Si₀.₅Ge₀.₅(100)-(2×1):Cl with one Cl per dimer atom, O atom (in OH; bonded to H, and to Si of the surface) of reacted H2O2 (split into 2 × OH (on Si)), 0.82 nm⁻² coverage / r2SCAN on r2SCAN+rVV10 geometries (remark: one random arrangement of the alloy; other products may be lower) / Bader charge of O (ground state) -1.44 e / Bader charge of O (with the core hole, counting its charge) -1.02 e / adsorbate's gain of Bader electrons with the core hole (which overstates the charge transfer) 0.25
HZO (space group Pc, #7), Mg_Hf–Ta_Hf center, polar orthorhombic phase, Hf and Zr in alternate (001) planes, charge -1, atom: O with 1 Ta at 1.87 Å, 1 Zr at 2.22 Å and 1 Mg at 2.28 Å, 1.9 Å from the defect / r²SCAN / Bader charge of O (ground state) -1.24 e / change in the Bader charge of O (from the perfect crystal) 0.08 e
hydroxylated α-cristobalite SiO₂(101) (single silanols, 4.9 OH/nm²), surface O atom (bonded to Si, and to W of the adsorbate; 0.3 Å below the adsorbate-free surface's top heavy atom) beside the adsorbed product of the step O-WCl4* + AlMe3 → O-WMeCl3* + AlMe2Cl (earlier: WCl5 binds at O-H and loses Cl as HCl), 0.61 nm⁻² coverage / r2SCAN on r2SCAN+rVV10 geometries (remark: the product may have lower forms) / Bader charge of O (ground state) -1.31 e / Bader charge of O (with the core hole, counting its charge) -0.80 e
argutite (germanium dioxide), As_Ge–Si_Ge center, charge +1, atom: O with 1 As at 1.84 Å, 1 Ge at 1.92 Å and 1 Si at 1.93 Å, 1.8 Å from the defect / r²SCAN / Bader charge of O (ground state) -1.30 e / change in the Bader charge of O (from the perfect crystal) -0.01 e
hexagonal lanthanum oxide, Al_La–V_O center, charge 0, on the O site with 4 La at 2.37 to 2.45 Å, atom: O with 1 Al at 1.84 Å and 3 La at 2.49 to 2.57 Å, 1.8 Å from the defect / r²SCAN / Bader charge of O (ground state) -1.53 e / change in the Bader charge of O (from the perfect crystal) -0.17 e
pristine Ni(111), O atom (in ClMoO2; bonded to Mo, and to 2 Ni of the surface) of reacted MoO2Cl2 (split into ClMoO2 (on Ni) and Cl (on Ni)), 1.20 nm⁻² coverage / r2SCAN on r2SCAN+rVV10 geometries (remark: other products may be lower) / Bader charge of O (ground state) -0.96 e / Bader charge of O (with the core hole, counting its charge) -0.69 e / adsorbate's gain of Bader electrons with the core hole (which overstates the charge transfer) 0.84
monoclinic gallium oxide, S_O–S_O center, charge +2, on the O site with 3 Ga at 1.84 to 1.94 Å, atom: O with 4 Ga at 1.90 to 2.09 Å, 3.0 Å from the defect / r²SCAN / Bader charge of O (ground state) -1.29 e / change in the Bader charge of O (from the perfect crystal) 0.02 e
(1̄11)-oriented monoclinic ZrO₂ after surface hydroxylation (4.5 × 10¹⁴ OH/cm² in bridging sites), surface O atom (bonded to 3 Zr, and to Si of the adsorbate; 0.8 Å below the adsorbate-free surface's top heavy atom) beside intact adsorbed SiH3(NiPr2), 0.75 nm⁻² coverage / r2SCAN on r2SCAN+rVV10 geometries (remark: a bond of the surface opens) / Bader charge of O (ground state) -1.47 e / Bader charge of O (with the core hole, counting its charge) -0.90 e